Computed values

[B2GP-PLYP-D3(BJ)//ωB97X-D3(BJ)] electron-impact ion-pair formation from gas-phase Co(CO)2 producing Co(CO)⁻ and CO⁺ (remark: not checked against measurements; the double hybrid and the other functionals disagree; spin-contaminated): thermodynamic energy threshold E_thr at 0 K = 16.05 eV
[r2SCAN+rVV10] wurtzite Al0.75Sc0.25N doped with Zn on 6.25% of cation sites and charge-compensated by vacancies on 2.08% of the N sites, 0 GPa, one Al33Sc12Zn3N47 quasirandom supercell, lowest of the unconstrained ferroelectric switching paths found, 48 formula units (remark: not checked against measurements): switching barrier E_b = 73.4 meV per formula unit
[DD-PBE0 on HSE06 geometries] α-quartz silica (P3221, No. 154), H_i center, charge 0, spin 1/2, about C2 symmetry, nucleus: H with 6 O at 2.31 to 2.42 Å and 2 Si at 2.47 Å, part of the defect and with the most spin (remark: this charge is never the stable one): ¹H Fermi contact coupling = 1460 MHz, axial component b of the ¹H hyperfine tensor (with A∥ = a + 2b) = 2.41 MHz, spin density integrated over the atom's Voronoi cell = 0.841 electrons
[RPBE//r2SCAN+rVV10] bare ruthenium(0001), reaction Ta(NtBu)(NMe2)3 → C10H26N4Ta* + H* (by C-H scission; Ta(NtBu)(NMe2)3 = (tert-butylimido)tris(dimethylamido)tantalum), 1.01 nm² surface unit cell (remark: r2SCAN+rVV10 missed its lab check on barriers; crowded by its periodic images): energy barrier with respect to the adsorbed state = 0.55 eV, transition-state energy referenced to the reactants at infinite separation = 1.32 eV
[ωB97X-D3(BJ)] the gas-phase oxidative addition Pt(CH2CHCH2)2 + Si2H6 → Pt(CH2CHCH2)2(SiH3)2: ΔS‡ (298 K, 1 bar, singlet path, vs. separated reactants) = -172.2 J/(mol K), change in zero-point energy on going from the free reactants to the singlet transition state = 7.0 kJ mol⁻¹
[r2SCAN-D4//ωB97X-D3(BJ)] gaseous Fe(CO)4(SMe2), name: tetracarbonyl(dimethyl sulfide)iron (remark: not checked against measurements; the double hybrid and the other functionals disagree): ionization energy without geometry relaxation = 7.70 eV, adiabatic ionization potential = 7.13 eV, adiabatic electron affinity EA_ad (anion fragments into a weakly bound complex) = 1.44 eV
[r2SCAN+rVV10] a 2-atom Ta cluster on graphene, lowest flat-lying form: minimum intra-cluster Ta-Ta bond length = 2.50 Å, nearest-neighbor distance to a surface C atom = 2.28 Å, net Bader charge of the cluster = 1.56 e, total Hirshfeld spin moment of the cluster = 0.0 μB, adhesion energy from a single-point free-cluster reference at the supported geometry (positive if bound) = 3.02 eV
[HSE06 hybrid DFT] oxygen vacancy near the SiO2/Si(001) interface, 0.6 Å from interface 2 in a-SiO2, coordinated by 2 Si (remark: one site in one model; one charge is only metastable; this method missed its lab check): energy of the +2/+1 charge transition level above the valence-band maximum of silicon = -0.23 eV, distance of the (+2/+1) trap level below E_C of Si = 1.36 eV, defect level (+2/+1) above E_V of a-SiO2 = 3.62 eV, depth of the (+2/+1) defect level below the conduction band edge of amorphous SiO2 = 3.85 eV, energy of the +2/0 charge transition level above the valence-band maximum of silicon = -0.92 eV, distance of the (+2/0) trap level below E_C of Si = 2.04 eV
[vdW-DF2] HBr adsorbed on a bare CoSi2(111) slab with a Si-Co-Si surface trilayer, not dissociated, surface concentration 0.91E14 cm-2 (remark: not checked against measurements; at best metastable, as a reacted form is lower in r2SCAN+rVV10): adsorbate binding energy E_b (more negative = stronger binding) = -0.20 eV
[r2SCAN meta-GGA] interstitial F at the metastable form of the coincidence interface of tetragonal MoSi2(110) with O-terminated α-quartz SiO2(0001), 1 solute per 1.59 nm², 9:7 surface unit cell match, twist angle 19°, SiO2 strain 4.4% and 4% (remark: not checked against measurements; an idealized interface, with no sites tried inside the SiO2; the partner has distorted; the clean interface may be only metastable; the host has moments that may be an artifact): segregation energy at the most stable site, relative to an interstitial site in bulk MoSi2 (negative = favourable) = -7.00 eV
[rev-vdW-DF2] Al(CH3)2 + TiBr4 → Al(CH3)2Br + TiBr3 reaction with all species adsorbed on Al-terminated Al3Ti(110) (remark: further bonds break past the saddle): Ti-Br bond length in the transition state (breaking bond) = 3.61 Å, d_TS(Al-Br), forming bond = 2.75 Å, magnitude of the TS imaginary frequency with the slab atoms held fixed = 43 cm^-1, net QTAIM charge on the adsorbate in the transition state = -1.58 e, ZPVE correction to the forward barrier height = 0.00 eV
[r2SCAN + T-matrix and Boltzmann transport] diamond cubic silicon, Mo_Si center, neutral defect with 2 unpaired electrons, concentration 1 × 10²⁰ cm⁻³ (remark: this method missed its lab check; leaves out scattering by the defect's spin or reorientation): κ_lat(200 K) = 102 W m⁻¹ K⁻¹, κ_lat(400 K) = 57.4 W m⁻¹ K⁻¹, κ_lat(600 K) = 41.0 W m⁻¹ K⁻¹